DFT results

With r²SCAN+D3(BJ), we obtain for TiSTe in P3m1, #156 (biaxially strained by +3.6% in the (0001) plane) an out-of-plane strain ε_⊥ for the (0001) orientation of -2.199 %.
Calculations on Cs3Rb3Bi2 in P3m1, #156 (biaxially strained by -1.6% in the (0001) plane) with HSE06 hybrid DFT yield an out-of-plane strain ε_⊥ for the (0001) orientation of 0.658 %.
With r2SCAN meta-GGA, we obtain for K2Li2SrP2 in R-3m (-3% biaxial strain in the (0001) plane) an out-of-plane strain ε_⊥ for the (0001) orientation of 9.779 %.
Calculations on ZrS2 in P63mc, #186 (biaxially strained by -0.5% in the (0001) plane) with HSE06+D3 yield an out-of-plane strain ε_⊥ for the (0001) orientation of 0.238 %.
With r²SCAN+D3(BJ), we obtain for As8Te3 in R-3m (-3% biaxial strain in the (0001) plane) an out-of-plane strain ε_⊥ for the (0001) orientation of 5.148 %.
Calculations on HfTi4S10 in P-3m1 (+1.5% biaxial strain in the (0001) plane) with r²SCAN+D3(BJ) yield an out-of-plane strain ε_⊥ for the (0001) orientation of -0.678 %.
Calculations on MgCd6S7 in R3m, #160 (biaxially strained by -0.75% in the (0001) plane) with HSE06 hybrid DFT yield an out-of-plane strain ε_⊥ for the (0001) orientation of 0.686 %.
Calculations on Mg2HfBiO6 in R3, #146 (biaxially strained by +1.2% in the (0001) plane) with r2SCAN meta-GGA yield an out-of-plane strain ε_⊥ for the (0001) orientation of -0.949 %.
With HSE06 hybrid DFT, we obtain for La3LuSc2O9 in P3m1 (-2% biaxial strain in the (0001) plane) an out-of-plane strain ε_⊥ for the (0001) orientation of 2.317 %.
With r2SCAN meta-GGA, we obtain for Ge5Si10C in P3m1, #156 (biaxially strained by +2% in the (0001) plane) an out-of-plane strain ε_⊥ for the (0001) orientation of -0.531 %.
With r²SCAN+rVV10, we obtain for Zr5Se6Te4 in P-3m1, #164 (biaxially strained by +0.5% in the (0001) plane) an out-of-plane strain ε_⊥ for the (0001) orientation of -0.317 %.
Calculations on α-Li3N (biaxially strained by -2.4% in the (0001) plane) with DFT (PBEsol) yield an out-of-plane strain ε_⊥ for the (0001) orientation of 0.230 %.
Calculations on LaYSn2Sb2O12 in P31m (+2.25% biaxial strain in the (0001) plane) with r2SCAN meta-GGA yield an out-of-plane strain ε_⊥ for the (0001) orientation of -2.648 %.
With r2SCAN meta-GGA, we obtain for Bi2RuAlO6 in R-3 (+1.5% biaxial strain in the (0001) plane) an out-of-plane strain ε_⊥ for the (0001) orientation of -0.939 %.
Calculations on Ti4AlN3 in P63/mmc (+1.2% biaxial strain in the (0001) plane) with DFT (PBEsol) yield an out-of-plane strain ε_⊥ for the (0001) orientation of -0.649 %.
Calculations on MgCdZn4O6 in P3, #143 (biaxially strained by -1.5% in the (0001) plane) with HSE06 hybrid DFT yield an out-of-plane strain ε_⊥ for the (0001) orientation of 1.507 %.